Calculated properties

Q: What does PBEsol give for ZnHgGe2P3As (space group P1)?
A: The ΔEf is -0.08 eV atom⁻¹.

Task: estimate the LDA result for BaSrY2O5 (space group P-1) (P-1-type order, 100% pairs of dissimilar atoms) (remark: doubtful: it includes the strain energy of another functional's geometry).
Answer: ΔEf -3.52 eV atom⁻¹

Q: What does AM05 give for SrGeP2O8 (space group C2/m) (remark: doubtful: it includes the strain energy of another functional's geometry)?
A: The ΔEf is -2.34 eV atom⁻¹.

Task: estimate the HSE06 result for La2GaAl2Pb (space group P-6m2) (remark: doubtful: it includes the strain energy of another functional's geometry).
Answer: ΔEf -0.62 eV atom⁻¹